BaZrO3 perovskite, epitaxial (001) film at 0% misfit strain, I4/mcm symmetry, apc ≤ bpc, single-domain state at 0 K, strain held fixed
functional: r2SCAN+rVV10 with PBEsol's Born charges and ε∞
remark: not checked against measurements; its symmetry isn't settled
min. principal dielectric constant (static): 48.3
middle eigenvalue of the static dielectric tensor: 49.2
maximum static dielectric eigenvalue ε_max: 49.2

t-phase HfO2 (P42/nmc) with 12.5% Gd (cation-site basis) and 3.12% compensating O vacancies (O-site basis), relaxed lattice parameters and positions (zero stress), one Hf28Gd4O62 SQS, no configurational averaging
functional: DFT-PBEsol
remark: not checked against measurements; the tetragonal cell is distorted, and is tetragonal only on average; 4f levels left out
calculated bandgap (counting any defect levels): 4.2 eV

HfCo3B2 in P6/mmm, relaxed using the r2SCAN functional
functional: DFT-HSE06
remark: the lattice has imaginary phonons at 295 K in one or more functionals
ρ₀λ product along a (constant mean free path approximation): 27.2 ×10⁻¹⁶ Ω m²
ρ₀λ product along c (constant mean free path approximation): 6.11 ×10⁻¹⁶ Ω m²
ρ0λ from the directionally averaged conductivity in the constant-mean-free-path approximation: 12.6 ×10⁻¹⁶ Ω m²

perovskite cell of 4 SrTiO3 units with 1 of its titanium atoms replaced by hafnium, stress-free, space group P1, pseudocubic axes a ≤ b ≤ c
functional: PBEsol on r2SCAN+rVV10 geometries
remark: not checked against measurements; its symmetry isn't settled
mean Born effective charge Z*aa of Ti: 6.78 e
average Born dynamical charge of Ti along b: 6.78 e
mean Ti Born charge Z* parallel to the c axis: 6.26 e
mean Born effective charge Z*aa of O: -3.06 e
average Born dynamical charge of O along b: -3.06 e
mean O Born charge Z* parallel to the c axis: -2.98 e

bare TiN(100), surface Ti atom (bonded to 5 N, and to Sn of the adsorbate; 0.1 Å below the adsorbate-free surface's top heavy atom) beside reacted Sn(NMe2)4 (split into C6H18N3Sn (on Ti) and C2H6N (on Ti)), coverage 0.86 per nm²
functional: r2SCAN ΔSCF on r2SCAN+rVV10 geometries
remark: its lab check passed, but had no case like this; other products may be lower
XPS chemical shift of Ti 2p3/2 from the substrate component: -0.03 eV
initial-state contribution to the Ti 2p3/2 core-level shift relative to the substrate peak: -0.05 eV
final-state component of the Ti 2p3/2 CLS (referenced to the substrate line): 0.02 eV

gas-phase dissociation Fe(dmbd) → Fe + dmbd, dmbd: 2,3-dimethylbutadiene
functional: PBE0-D3(BJ)//ωB97X-D3(BJ)
remark: not checked against measurements
dissociation energy at 0 K: 1.10 eV

reaction Co(acac)* → Co(CH3C(O)CHC(CH2)O)* + H* on Si-terminated CoSi2(111), acac: acetylacetonate
functional: rev-vdW-DF2
remark: this method missed its lab check
reaction barrier measured from the adsorbed reactant: 1.09 eV

single Fe atom on freestanding 1T-TiS2 monolayer with one S vacancy in the top S layer
functional: r2SCAN+rVV10
remark: not checked against measurements
Ea for penetration of the sheet from above, from the landing site: 1.28 eV
ΔE‡ for upward passage through the sheet, relative to the landing site on the lower face: 1.68 eV

otherwise clean GaN(10-10), reaction H* + H* → H2(g) (recombinative desorption) at two bonded surface atoms (Al-H and N-H), 1.32 nm² cell
functional: transition-state theory on RPBE//r2SCAN+rVV10
remark: r2SCAN+rVV10 missed its lab check on barriers
common logarithm of the reaction rate constant over the barrier (s⁻¹) at T = 700 °C: 4.1
common logarithm of the reaction rate constant over the barrier (s⁻¹) at T = 900 °C: 5.7
common logarithm of the reaction rate constant over the barrier (s⁻¹) at T = 1100 °C: 6.8

alpha-Al2O3 in R-3c, Na on Al's site, in its lowest form at each charge
functional: DFT-HSE06
remark: not checked against measurements
V_rel (q = -1, EF = VBM): 9.5 Å3
defect relaxation volume in charge state -1 at EF = E_CBM: 1.3 Å3

H-terminated Si(111) surface, one H atop each top Si atom, after F substitution of 7.8 H nm⁻², 1.15 nm² surface cell
functional: r2SCAN+rVV10
mean atoms-in-molecules (AIM) charge by Bader partitioning for added F with Si coordination number 1: -0.86 e
r(F-Si), average bond length for added F atoms bonded to 1 Si: 1.602 Å

gas-phase dissociative ionization e⁻ + AlH(OtBu) → Al(OtBu) + H⁺ + 2 e⁻
functional: CCSD(T)//ωB97X-D3(BJ)
remark: not checked against measurements
thermochemical threshold Eth(0 K): 15.01 eV